At the DFT (PBE) level, Ti4C3 (R-3m) shows a density of states within about 0.4 eV of the Fermi level of 0.637 states/eV per atom. According to DFT-LDA, famatinite-type Cu3SbSe4 has a density of states within about 0.4 eV of the Fermi level of 0.387 states/eV per atom. At the DFT (PBEsol) level, Hf substituting for Ta in BaTa3O6 (R3m) (16.7% Hf) shows a density of states within about 0.4 eV of the Fermi level of 0.339 states/eV per atom. According to DFT-LDA, B on the C site in HfZrCN (R3m) (sublattice concentration 1/7) has a density of states within about 0.4 eV of the Fermi level of 0.244 states/eV per atom. At the r2SCAN meta-GGA level, S on the P site in Sc2PBr3 (P4/mmm) (sublattice concentration 1/4) shows a density of states within about 0.4 eV of the Fermi level of 0.217 states/eV per atom. According to r2SCAN meta-GGA, Al on the Zn site in ZnGePAs (R3m) (with 25% aluminum) has a density of states within about 0.4 eV of the Fermi level of 0.201 states/eV per atom. At the r2SCAN+rVV10 level, Te substituting for Br in TiOBr (Pmmn) (12.5% Te) shows a density of states within about 0.4 eV of the Fermi level of 0.522 states/eV per atom. According to r2SCAN meta-GGA, a neutral vanadium monovacancy (15-fold site) in Mn5Si3-type V5Si3 (32-atom supercell) (remark: doubtful: a missing or small moment may come from starting with too little spin, or none) has a density of states within about 0.4 eV of the Fermi level of 0.709 states/eV per atom.